According to r2SCAN+rVV10, a (0 1 -1)-oriented surface of RaUO4 [P-1, triclinic] has an ionization energy of 4.9 eV.
At the r2SCAN+rVV10 level, a (11-20)-oriented surface of Ag2BiTaO6 [R-3, rhombohedral] shows an ionization energy of 6.3 eV.
According to r2SCAN+rVV10, a (1 1 1)-oriented surface of Mg2RuH6 [Fm-3m, cubic] has an ionization energy of 5.6 eV.
According to r2SCAN+rVV10, the (001) surface of ZnSe [P4/nmm] has an ionization energy of 6.1 eV. Experimentally, ZnSe (F-43m) has an ionisation energy of 6.76 eV.